DFT results

compound & symmetry & case & functional & result \\
\hline
V2Fe3Al & P4/mmm, no. 123 & - & WC & electronic density of states near the Fermi level (within about 0.2 eV) 0.778 states/eV per atom; near-EF spin polarization 60.28 %; maximum atom-resolved spin moment 1.127 μ_B \\
TiTaCuC & R3m, no. 160 & on the lattice of TiTaAuC & HSE & electronic density of states near the Fermi level (within about 0.2 eV) 0.280 states/eV per atom; ⟨vF⟩ 3.822 10⁵ m/s \\
TiZrGe & Ima2, no. 46 & - & r²SCAN & electronic density of states near the Fermi level (within about 0.2 eV) 0.471 states/eV per atom; direction-averaged Drude plasma frequency 3.232 eV; orientation-averaged ρλ product 18.88 10⁻¹⁶ Ω m² \\
PtNiGe2Si2 & R-3m, no. 166 & - & DFT-LDA & electronic density of states near the Fermi level (within about 0.2 eV) 0.339 states/eV per atom \\
ScZrRhCu & F-43m & at 6 GPa & r²SCAN & electronic density of states near the Fermi level (within about 0.2 eV) 0.669 states/eV per atom; ⟨vF⟩ 4.322 10⁵ m/s \\
SrAg2Al2 & I4/mmm, no. 139 & - & r2SCAN+rVV10 & electronic density of states near the Fermi level (within about 0.2 eV) 0.447 states/eV per atom \\
Ti3Os & Immm, no. 71 & - & r²SCAN & electronic density of states near the Fermi level (within about 0.2 eV) 1.003 states/eV per atom; ⟨vF⟩ 2.736 10⁵ m/s \\
Ti2MoSi6 & C222, no. 21 & on the lattice of W2MoSi6 & GGA-PBEsol & electronic density of states near the Fermi level (within about 0.2 eV) 0.304 states/eV per atom \\
Zn4AuCu & P4/mmm & - & GGA-PBEsol & electronic density of states near the Fermi level (within about 0.2 eV) 0.240 states/eV per atom; direction-averaged Drude plasma frequency 7.972 eV; ωp (basal plane) 8.591 eV; unscreened plasma frequency along c 6.562 eV; orientation-averaged ρλ product 9.988 10⁻¹⁶ Ω m²; (ρλ)_ab 8.678 10⁻¹⁶ Ω m² \\
ZrCu2Ga & P4/mmm & - & optB86b-vdW & electronic density of states near the Fermi level (within about 0.2 eV) 0.852 states/eV per atom; ⟨vF⟩ 3.674 10⁵ m/s \\
ordered Hf1.5Zr0.5Rh & P4/mmm, no. 123 & on the lattice of Hf3TaRh2 & HSE & electronic density of states near the Fermi level (within about 0.2 eV) 0.581 states/eV per atom \\
MgYLa2O & P4/mmm & - & r²SCAN & electronic density of states near the Fermi level (within about 0.2 eV) 0.837 states/eV per atom; direction-averaged Drude plasma frequency 3.873 eV; ωp (basal plane) 3.866 eV; unscreened plasma frequency along c 3.888 eV; orientation-averaged ρλ product 14.07 10⁻¹⁶ Ω m²; (ρλ)_ab 13.78 10⁻¹⁶ Ω m² \\
Mg2ZrPd & P4/mmm, no. 123 & - & DFT-LDA & electronic density of states near the Fermi level (within about 0.2 eV) 0.769 states/eV per atom \\
Hf3NiN & Cmcm, no. 63 & - & r²SCAN & electronic density of states near the Fermi level (within about 0.2 eV) 0.426 states/eV per atom \\
Co2C & Pnnm, no. 58 & - & MS-B86bl & electronic density of states near the Fermi level (within about 0.2 eV) 0.902 states/eV per atom \\
C15 NbCo2 & Fd-3m & +3% uniaxial strain along [111], other dimensions held & GGA-PBEsol & electronic density of states near the Fermi level (within about 0.2 eV) 1.635 states/eV per atom; E_strained − E_unstrained 14.80 meV per atom; axial stress under uniaxial loading (tensile positive) 12.14 GPa \\